Calculated properties

At the r2SCAN+rVV10 level, the rhombohedral PtTe(0001)/rhombohedral AlF₃(0001) interface (remark: this method failed a lab check: work of separation) shows a work of separation of 0.17 J/m².
At the r2SCAN+rVV10 level, the cubic ZrRu(110)/orthorhombic Si₂N₂O(010) interface (remark: this method failed a lab check: work of separation) shows a work of separation of 3.05 J/m².
At the r2SCAN+rVV10 level, the cubic CuI(110)/tetragonal AlInAs₂(112) [zincblende (110)] interface, fit 2 shows a work of separation of 0.95 J/m², a shortest distance across of 2.31 Å and an interface dipole of -0.15 eV.
According to r2SCAN+rVV10, the cubic CdF₂(110)/orthorhombic AlGaN₂(100) [wurtzite (11-20)] interface has a work of separation of 2.21 J/m², a shortest distance across of 1.75 Å and an interface dipole of -1.15 eV.
At the r2SCAN+rVV10 level, the zinc-blende BeTe(110)/cubic La₂Hf₂O₇(110) interface shows a work of separation of 0.97 J/m², a shortest distance across of 1.53 Å and an interface dipole of 1.75 eV.
At the r2SCAN+rVV10 level, tetragonal zirconia-type ZrO₂(001) covered by Ta(110) (remark: this method failed a lab check: a work of adhesion's change between two substrates) shows a work of separation of 2.72 J/m², a work of adhesion (at most twice the metal's surface energy) of 2.72 J/m² and a contact angle of 93 degrees.
According to r2SCAN+rVV10, the trigonal Sb₂Te(0001)/ferroelectric orthorhombic ZrO₂(100) interface (remark: this method failed a lab check: work of separation) has a work of separation of 0.40 J/m².
At the r2SCAN+rVV10 level, Cmcm TiSi2(010) on R3m NiS(02-21) shows a work of separation of 2.99 J/m², a shortest distance across of 2.19 Å and a contact potential of -1.20 eV.
At the r2SCAN+rVV10 level, the trigonal CdAs₂O₆(101̄1)/cubic ZnSe(110) interface shows a work of separation of 0.41 J/m², a shortest distance across of 2.00 Å and an interface dipole of 0.51 eV.
According to r2SCAN+rVV10, the tetragonal InGaP₂(100) [zincblende (110)]/rhombohedral BaTiO₃(112̄0) interface has a work of separation of 1.18 J/m², a shortest distance across of 2.21 Å and an interface dipole of 1.68 eV.
At the r2SCAN+rVV10 level, Fm-3m TiC(100) on P42/mmc PtS(101) (remark: this method failed a lab check: work of separation) shows a work of separation of 1.32 J/m².
At the r2SCAN+rVV10 level, the bcc Ta(110)/rhombohedral RbNdO₂(0001) interface (remark: this method failed a lab check: work of separation) shows a work of separation of 0.41 J/m².